Computed values

MgGaF5 (Immm, #71) / DFT-r2SCAN / CBM effective mass 0.53 mₑ